First-principles data

r2SCAN on HSE06 geometries predicts that a defect pair of a N atom occupying an O lattice site and F at an interstitial site in low quartz (silicon dioxide) (charge +1, spin 1/2, about C1 symmetry, nucleus: O with 2 Si at 1.58 to 1.63 Å, 2.73 Å from the atom with the most spin) has a ¹⁷O quadrupole coupling constant of -5.07 MHz and a ∫(ρ↑ − ρ↓) dV over the atom's Voronoi cell of 0.026 electrons. LAK on r2SCAN geometries predicts that a Ga atom (bonded to 4 O at 1.81 to 1.95 Å) (the lower in coupling of 2 such) in low-density amorphous structure of InGaZnO<sub>4</sub> at 4.75 grams per cubic centimetre (quenched structure 4, no defects) (remark: such values missed their lab check; a learned potential made the glass) has a NQCC C_Q for Ga-71 of 22.4 MHz. DFT-r2SCAN gives C at an interstitial site in monoclinic hafnia (space group P2<sub>1</sub>/c) (μ<sub>tot</sub>(q = +3) = 1 μB, μ<sub>tot</sub>(q = +2) = 0 μB, q = +2 in a metastable atomic configuration) (remark: one charge is never the lowest (negative U); such barriers missed their lab check, and real ones can be far lower) an electron capture barrier E<sub>b</sub> (classical, CCD, initial charge state q = +3) of 0.34 eV and a Marcus electron-capture barrier, q = +3 of 0.21 eV. PBE0-D3(BJ)/SMD//B3LYP-D4 with no outer waters gives the aqueous equilibrium [VO2(H2O)4]⁺ + H4SiO4 ⇌ [VO(H3SiO4)(OH)(H2O)3]⁺ + H2O (ligand, in any protonation state: silicate) (remark: not checked against measurements, and ωB97M-V/SMD's mean absolute error on binding constants is 8.1 log units) a logarithm of the equilibrium constant (log_10 K) at 25 °C of 1.0. rev-vdW-DF2 gives the reaction CH2CCC* → CH2C* + C2* on Ni/Si-terminated NiSi(111) (remark: the surface itself rearranges; the barrier may be far too high, as the path may not begin at the reactant's lowest pose) a length of the breaking C-C bond at the TS of 2.08 Å, a ν<sub>imag</sub> of the transition state (magnitude, slab frozen) of 321 cm^-1, a net Bader charge on the adsorbate in the activated complex of -2.82 e and a ZPE correction to the forward barrier of -0.12 eV. PBEsol ΔSCF on r2SCAN+rVV10 geometries predicts that a surface O atom (bonded to 3 Ru, and to Ti of the adsorbate; 0.4 Å above the adsorbate-free surface's top heavy atom; one of 2 alike) beside the adsorbed product of the step TiCl4 → TiCl3* + Cl* on (2×2)-O/Ru(0001) (0.25 ML, hcp hollow) (adsorption density 0.99 nm⁻²) (remark: its lab check passed, but had no case like this; the product may have lower forms) has an O 1s binding energy (referenced to the Fermi level, calibrated to one measured line) of 530.46 eV. ωB97X-D3(BJ) predicts that gaseous 2-C4F8 (name: (E)-octafluoro-2-butene) has a minimum bond length d<sub>min</sub>(C–F) of 1.330 Å, a longest C-F bond of 1.340 Å, a shortest distance between two bonded carbon atoms of 1.327 Å and a largest bonded C–C distance of 1.517 Å. rev-vdW-DF2 gives the band of the O-H stretch of hydrogen-bonded OH bonded to Si (9 modes per cell) on (0001) surface of β-Si<sub>3</sub>N<sub>4</sub> bearing 6.0 OH and 6.0 NH per square nanometer (cell area 1.5 nm²) a mean bond length ⟨r⟩ of the stretching bonds of 0.985 Å. harmonic transition-state theory on RPBE//rev-vdW-DF2 predicts that the reaction Al(C2H5)3Cl* + TiCpCl2* → Ti(C2H5)CpCl2* + Al(C2H5)2Cl* on Al-terminated γ-TiAl(110) (remark: a lower path, on which other bonds change too, may exist; only an estimate, as no saddle converged; further bonds break past the saddle) has a base-10 logarithm of the per-site reverse rate constant in s⁻¹ at 300 °C and unit coverages of 1.2. LAK ΔSCF on r2SCAN geometries predicts that an In atom (with a share of the trapped electrons; neighbours O at 2.19, 2.19, 2.20 and 2.37 Å; nearest metal In at 2.85 Å; 2.05 Å from the defect) at an O vacancy (charge 0; the missing O was bonded to 4 In; nearest metals In at 1.9 Å, In at 2.0 Å, In at 2.6 Å, In at 2.6 Å and In at 3.6 Å) in amorphous In-Ga-Zn oxide (In:Ga:Zn = 3:1:1) (remark: not checked against measurements; a learned potential made the glass) has an In 3d core-level shift (CLS) from the mean In binding energy in the pristine film of -0.08 eV. DFT-HSE06 gives Ru on Zr's site in monoclinic ZrO2 (space group P21/c) (net spin 1 μB at charge -3 and 0 μB at charge -4, in a metastable form at charge -4) (remark: one charge is never the lowest (negative U); it has rearranged away from the named sites; the host also self-traps holes; such values missed their lab check) an emission FWHM at 0 K for hole capture in charge state -4 of 0.45 eV. rev-vdW-DF2 predicts that NH<sub>2</sub>NH(ads) on F-precovered Ir(111) with an F areal density of 7.8 × 10^14 cm⁻² (surface cell area 1.03 nm²) (remark: this method missed its lab check on clean surfaces) has a ΔE<sub>f</sub> [NH<sub>3</sub>(g)/H<sub>2</sub>(g) reference] of -0.86 eV and a ΔΔE_ads vs. clean surface (positive = weaker binding) of -1.21 eV. HSE06-D3(BJ)//r2SCAN+rVV10 gives the reaction O-H* + Ta(NtBu)(NEt2)3 → O-Ta(NtBu)(NEt2)2* + HNEt2 (first ligand exchange) on hydroxylated hexagonal La<sub>2</sub>O<sub>3</sub>(0001) with a surface OH concentration of 10.0 × 10¹⁴ cm⁻² (1.20 nm² surface cell) (remark: not checked against measurements; includes a rearrangement after desorption) an energy of desorption of the gaseous product of -0.71 eV. transition-state theory on optB88-vdW//r2SCAN+rVV10 gives HfI4 adsorbed on H-passivated Si(100)-2×1 with each dimer atom bonded to one H (1.18 nm² supercell) (remark: not checked against measurements) a 150 °C rate constant for desorption as the intact molecule, as log10(k/s⁻¹) of 11.2 and a 250 °C rate constant for desorption as the intact molecule, as log10(k/s⁻¹) of 12.4. PBE0-D3(BJ) predicts that gaseous [BCl2(NH2)]2 has a B-Cl bond distance, center to ligand of 1.814 Å, a B-N bond distance, center to ligand of 1.588 Å, a central B atomic charge from intrinsic atomic orbitals of 0.26 e, a Bader charge of the central B atom of 2.12 e and a distance between the two central atoms of 2.209 Å. HSE06-D3(BJ)//r2SCAN+rVV10 predicts that the ligand transfer O* + CF4 → O-CF3* + F*, which hands F to a top Al atom (originally bonded to 3 O) on clean (0001)-oriented α-Al<sub>2</sub>O<sub>3</sub> slab (1.37 nm² surface cell) (remark: not checked against measurements; other bonds change too) has a reaction energy from the separated reactants to the product of -2.23 eV. DFT-HSE06 predicts that interstitial H in amorphous Ga-Zn-O with an Ga/Zn atomic ratio of 2/1 (sample #8 (168 atoms), Fermi level at the CBM, relative to ½H<sub>2</sub>) (remark: a learned potential made the glass; not checked against measurements) has an E<sub>f</sub> at the most stable site (q = +1) of -0.21 eV and a minimum E<sub>form</sub> over sites (q = -1, non-hydride structures omitted at q = -1) of -0.03 eV. scalar-relativistic LDA predicts that an isolated pair of neutral Ge and Lu atoms (lowest electronic state found, head-on collision, by centre-of-mass energy) (remark: not checked against measurements) has a closest-approach distance at 1 eV of 1.889 Å, a closest-approach distance at 3 eV of 1.789 Å, a closest-approach distance at 10 eV of 1.601 Å, a closest-approach distance at 30 eV of 1.377 Å, a closest-approach distance at 100 eV of 1.116 Å and a closest-approach distance at 300 eV of 0.881 Å. DD-PBE0 predicts that a single N-for-O substitution in an amorphous oxide with cation composition In:Ga:Zn = 2:3:1 (O site, d(O–Ga) = 1.86, 2.06 Å and d(O–In) = 2.20, 2.23 Å in the pristine structure) (remark: a learned potential made the glass; not checked against measurements, and a related check on crystals missed; a single hole may be bound too weakly; one site in one model) has a (0/+) donor level below the conduction band of 1.38 eV, a (−/0) acceptor level below the conduction band of 1.90 eV, a (0/+) donor level above the valence band of 2.47 eV and a (−/0) acceptor level above the valence band of 1.94 eV. rev-vdW-DF2 gives Cp adsorbed on Al-terminated Al3Ti(110) a net atoms-in-molecules (AIM) charge of the adsorbate of -0.75 e, a ΔΦ<sub>ads</sub> at an area of 1.4 nm² per adsorbate of -0.07 eV and a highest-frequency harmonic mode of the adsorbate of 3136 cm^-1. r2SCAN+rVV10 gives tricarbonyl(trimethylenemethane)ruthenium adsorbed on a full inhibitor layer of bis(dimethylamino)dimethylsilane (bound by SiMe2(NMe2)2 → SiC4H12N* + C2H6N*; 1.1 per nm²), less one molecule per cell, on clean TiN (100) facet (1.78 nm² supercell) (remark: its electronic state is in doubt; the adsorbed precursor has a lower state, perhaps behind a barrier) a minimum interatomic distance between O of the adsorbed molecule and Ti of the substrate surface of 2.45 Å, a z-position of the precursor Ru relative to the top heavy atom of the undisturbed layer of 1.1 Å and a net QTAIM (Bader) charge of the adsorbed species of -0.17 e. rev-vdW-DF2//r2SCAN+rVV10 gives PH<sub>3</sub> bound to hydroxylated bixbyite-phase In<sub>2</sub>O<sub>3</sub>(111), areal density of bridging OH 3.4/nm² (intact molecule, surface coverage 0.56 nm^-2) (remark: not checked against measurements) an adsorbate binding energy E<sub>b</sub> (more negative = stronger binding) of -0.53 eV. RPBE//rev-vdW-DF2 gives *Al(N(CH<sub>3</sub>)<sub>2</sub>)2Cl → *Al(N(CH<sub>3</sub>)<sub>2</sub>)2 + *Cl on RhAl(110) (Al/Rh termination) an activation energy from the adsorbed reactant of 0.41 eV and an E<sub>TS</sub> − E(gas-phase reactant) of -0.69 eV. r2SCAN+rVV10 predicts that the removal of one surface atom as H2O(g) on hydroxylated rutile SnO2(110), with 4.7 terminal OH and 4.7 bridging OH per nm², after adsorbing 1.6 HF per nm² (1.29 nm² surface cell) (remark: not checked against measurements; an upper bound; sensitive to the slab's thickness) has an E<sub>rem</sub>, lowest value among the sites found, any ligands sourced from the surface of 0.82 eV. DFT-PBEsol gives In_W at the 1/2⟨111⟩ screw dislocation in W (tungsten) (space group Im-3m) (dislocation with b = 1/2⟨111⟩ lying along ⟨111⟩, defect–image distance 8.2 Å along the line) (remark: the same calculation in r2SCAN missed its lab check) a defect–dislocation binding energy, positive for attraction of 0.75 eV. DFT-r2SCAN predicts that an interstitial O<sub>2</sub> molecule in a-InGaZnO of composition In:Ga:Zn = 1:1:4 (site next to a void, relaxing at q = 0 to triplet O<sub>2</sub> with one O–Zn bond of 2.38 Å and no metal bond on the other O) (remark: a learned potential made the glass; not checked against measurements, and a related check on crystals missed; one site in one model) has a (2−/0) transition level below the conduction band of 0.52 eV, a (−/0) acceptor level below the conduction band of 0.70 eV and a (2−/−) double acceptor level below the conduction band of 0.35 eV. RPBE ΔSCF on r2SCAN+rVV10 geometries gives a surface Ru atom (bonded to 6 Al and 4 Ru, and to Cl of the adsorbate; 0.1 Å above the adsorbate-free surface's top heavy atom; one of 2 alike) beside intact adsorbed SiH2Cl2 on clean (110)-oriented RuAl surface (adsorption density 1.00 nm⁻²) (remark: its lab check passed, but had no case like this; its calibration, in a metal, may not carry over; at best metastable, as a reacted form is lower) a Ru 3d5/2 binding energy (referenced to the Fermi level, calibrated to one measured line) of 278.70 eV. DFT-r2SCAN predicts that a Zr atom (bonded to 7 O at 2.08 to 2.34 Å; 2.6 Å from the defect's centre; 2.9 Å into the monoclinic ZrO2(010) from the electrode's outer plane) at interstitial H (2.0 Å into the monoclinic ZrO2(010) from the electrode's outer plane) in a stack of metal-insulator-metal stack of monoclinic (010) ZrO<sub>2</sub> with (001) TiN electrodes and an additional oxygen dose of 5.5 × 10¹⁴ atoms/cm² (remark: one small model of the interface) has a Bader atomic charge Q<sub>B</sub>(Zr) in the electronic ground state of 2.68 e and an increase in electron population on the core-hole atom from states within about 1 eV of the Fermi energy of 0.57. r2SCAN + dilute-defect thermodynamics gives Os<sub>2</sub>Al<sub>3</sub> (space group I4/mmm) (0.2 atomic percent excess aluminum) (remark: this method missed its lab check on diffusion in compounds; uses lower magnetic states in which it wasn't relaxed) an effective activation energy for Al-vacancy-mediated diffusion in the basal plane at 300 °C (formation + migration) of 4.06 eV, an E<sub>a</sub> = E<sub>f</sub> + E<sub>m</sub> for diffusion in the ab plane mediated by Al antisite-vacancy pairs at 300 °C, effective value of 3.02 eV, an E<sub>a</sub> = E<sub>f</sub> + E<sub>m</sub> for diffusion in the ab plane mediated by Os antisite-vacancy pairs at 300 °C, effective value of 6.78 eV and an in-plane (basal) effective diffusion activation energy for interstitial Al at 300 °C, sum of formation and migration energies of 4.73 eV. B2GP-PLYP-D3(BJ)//ωB97X-D3(BJ) predicts that the gas-phase dissociative electron attachment e⁻ + AlMe(NEt2) → AlMe + NEt2⁻ (remark: not checked against measurements) has a thermochemical threshold at 0 K of 1.73 eV. r2SCAN+rVV10 predicts that the anatase polymorph of TiO<sub>2</sub> with 2 Y and 1 W incorporated substitutionally at Ti sites for every 8 formula units (relaxed to zero stress, lowest-energy configuration sampled) (remark: this method missed its lab check; the anatase cell is partly reconstructed; these methods wrongly put other TiO2 phases below rutile) has a relative energy (rutile = 0) of -82.3 meV per formula unit. DFT-HSE06 predicts that an Al atom (bonded to 3 O at 1.75 to 1.83 Å and 1 Al at 2.54 Å; 1.5 Å from the defect's centre; 3.1 Å into the amorphous Al2O3 from the interface at the N face (000-1) of Al0.25Ga0.75N) at an O vacancy (charge 0; 2.9 Å into the amorphous Al2O3 from the interface at the N face (000-1) of Al0.25Ga0.75N) in a stack of Al<sub>2</sub>O<sub>3</sub> on (0001)-oriented Al<sub>0.25</sub>Ga<sub>0.75</sub>N (remark: one small model of the interface; the glass has partly ordered) has an IAO partial charge on Al in the ground state of 0.92 e.